Calculated properties

- RbAuS2 [P4/mbm, tetragonal]: BEEF-vdW formation energy from the elements -0.63 eV atom⁻¹
- HfFeIrIn [F-43m, cubic], +2.4% biaxial strain parallel to (110), zero out-of-plane strain: AM05 density of states within about 0.2 eV of the Fermi energy 0.331 states/eV per atom, ⟨v_F⟩ 2.259 10⁵ m/s
- InMoO4F [C2/m], at 1.5 GPa: PET-OMAD-S (machine-learned potential) average volume per atom 15.8 Å3/atom
- NbAu3 [R-3m, rhombohedral]: HSEsol (remark: doubtful: it relaxed to a cell whose proportions differ from the given one's by over 8%) density of states within about 0.4 eV of the Fermi energy 0.986 states/eV per atom
- Mo3Au2 [I4/mmm, tetragonal], cell parameters taken from Ta3Au2: mBEEF calculated band-gap energy 0.00 eV
- MgYZn2Ga [I-4m2, tetragonal], cell parameters taken from MgYZn2Pb: HSEsol density of states within about 0.2 eV of the Fermi energy 0.444 states/eV per atom
- chalcopyrite copper gallium diselenide, external pressure of 2 GPa: DFT (PBEsol) (remark: without LO-TO splitting) highest phonon wavenumber at q = 0 (without LO–TO splitting) 254 cm^-1 [expt.: CuGaSe2 (chalcopyrite, I-42d) at ambient pressure: highest zone-centre phonon = 273 cm⁻¹ (single crystal, E mode, Raman)]
- LiLaSe2 [R-3m, rhombohedral]: DFT (r2SCAN) hole eff. mass (directional harmonic avg.) 0.894 mₑ
- wurtzite InN [P63mc], +3% shear strain between [1-100] and [0001]: GFN1-xTB (tight binding) E(ε) − E(0) 1.124 meV per atom, shear stress 0.688 GPa
- TiGaSi [Cmcm, orthorhombic], external pressure of 12 GPa: DFT (PBEsol) (remark: without LO-TO splitting) highest phonon wavenumber at q = 0 (without LO–TO splitting) 444 cm^-1
- SrAgF4 [I4/mcm]: DFT (PBEsol) (remark: without LO-TO splitting) highest phonon wavenumber at q = 0 (without LO–TO splitting) 427 cm^-1
- Mn4BC [I422, tetragonal]: DFT (LDA) average volume per atom 8.2 Å3/atom